According to r2SCAN, CoMnTi (space group Cmcm, #63) has a ρ of 6.61 g/cm3, an energy relative to the most stable decomposition products of 46 meV per atom, a cohesive energy per atom of 4.47 eV atom⁻¹ and a N(EF) of 0.63 per eV per atom.
At the r²SCAN+U level, CrO6TaTi (space group Cmm2, #35) shows a cell volume per atom of 11 Å^3/atom.
At the r2SCAN level, AlLa4Te3 (space group Pm-3m, #221) shows a magnetization M of 0.0 μB per atom.
According to r2SCAN, Be2S3Zn (space group Cc, #9) has an energy separation to the next conduction band at the CBM of 0.07 eV, a minimum VB1–VB2 splitting over states near the VBM of 0.00 eV, a hole effective mass in the lightest direction of 0.91 mₑ, a hole effective mass in the heaviest direction of 1.28 mₑ, an energy separation between the VBM and the opposite-spin valence band edge of 0.00 eV and a splitting between the top two valence bands at the VBM of 0.02 eV.
According to r2SCAN, the (010) facet of Al2BeN4Sn (space group Pc, #7) has a surface energy per unit area of 1.7 J/m2.
According to r²SCAN+rVV10, MgRb2Se4Sn (space group I-42m, #121) has an average surface energy of the equilibrium crystal shape of 0.40 J/m2, a largest {hkl} Wulff area fraction of 42 %, an ECS flatness of 1, a degree of elongation of the equilibrium particle shape of 1.98, a sphericity Ψ of the equilibrium particle shape of 0.89 and a formation energy of a 5 nm nanoparticle of -1.085 eV atom⁻¹.
According to HSE06, Al6As10Ga5Sb (space group Imm2, #44) has a magnetization M of 0.0 μB per atom.
At the r²SCAN+U level, CrMo2O10Ta (space group P2_1/m, #11) shows a bulk elastic modulus of 112 GPa.
At the r2SCAN level, Al2BeO6Si (space group Cmcm, #63) shows a magnetization M of 0.0 μB per atom.
According to r²SCAN+rVV10, ordered In1.25Al0.75Te3 (space group P1, #1) has a magnetization M of 0.0 μB per atom.
At the PBE0 level, AlGeO28Si7Y7 (space group P1, #1) shows a theoretical band gap of 7.1 eV.
According to r²SCAN+rVV10, AsHoO4 (space group I4_1/amd, #141) (remark: 4f moments left out) has a magnetization M of 0.0 μB per atom.